We ran DFT-r2SCAN on HfNiBe (Pnma) and found that its B$_0$ is 154 GPa.
When NbMo$_2$N$_2$ (P6$_3$/mmc) (ISPIN = 1) is calculated with DFT-r2SCAN, the B$_0$ is 324 GPa.
When Li$_6$OS$_2$ (Fm-3m) is calculated with DFT-PBE, the B$_0$ is 36 GPa.
We ran DFT-r2SCAN on Na2LiNbO4 (P21) and found that its B$_0$ is 37 GPa.